Computed values

Q: What does rev-vdW-DF2 give for an adlayer of OH on Ir(211) (1.09 nm² cell) (remark: at best metastable in rev-vdW-DF2)?
A: The work function (11.0 per nm²) is 5.30 eV and the mean Bader charge per adsorbate (11.0 per nm²) is -0.41 e.

Task: estimate the rev-vdW-DF2 result for an adlayer of AlF on Ru(0001) (1.02 nm² cell).
Answer: work function (13.8 per nm²) 5.18 eV, work function (14.7 per nm²) 4.64 eV, work function (15.7 per nm²) 4.24 eV and mean Bader charge per adsorbate (15.7 per nm²) 1.21 e

Q: What does RPBE//r2SCAN+rVV10 give for initially bare Mo(110), after adsorbing 21.5 F per nm² (0.84 nm² cell) (remark: a rebuilt layer, which a real surface needn't reach; r2SCAN+rVV10 missed its lab check on level shifts)?
A: The work function is 6.05 eV and the change in work function from the unmodified surface is 1.67 eV.